- Ni(111)/Li2O(111) Schottky contact: r2SCAN+rVV10 with HSE06 band edges (remark: this method failed a lab check: a barrier's change between two metals on one substrate) electron barrier 4.75 eV, hole barrier 1.92 eV
- LaOBr on MoO3: r2SCAN+rVV10 with HSE06 band edges (remark: this method failed a lab check: barrier for holes) hole barrier from the lower sheet into the upper -1.71 eV
- ZnGa2Te4(100) grown on cubic CdS(100): r2SCAN+rVV10 work of separation 1.50 J/m², shortest distance across 2.25 Å, interface dipole -0.791 eV
- RbHoSe2(10-14) grown on BaF2(110), fit 2: r2SCAN+rVV10 with HSE06 band edges (remark: 4f levels left out) valence offset (film less substrate) 5.11 eV, conduction offset (film less substrate) -1.16 eV